| Crystal | Case | Functional | Remark | Theoretical gap of the cell at Γ (before the molecule comes) [eV] | Theoretical gap of the cell at Γ (with the molecule beside it, before it reacts) [eV] | Theoretical gap of the cell at Γ (in the product) [eV] |
|---|---|---|---|---|---|---|
| hydrogenated amorphous silicon carbonitride (SiCN:H) with 39% H (modelled as Si36N22C28H54) | reaction Si-N + HCl → Si-Cl + H-N of one molecule with one Si-N bond, at one 1.79 Å bond picked for a low product and as typical, with the attacked Si bonded to 4 N, and the leaving N to 3 Si at angles of 112° and 127° to the bond | r2SCAN+rVV10 | the glass is a bond-switching model | 3.89 | 3.90 | 3.93 |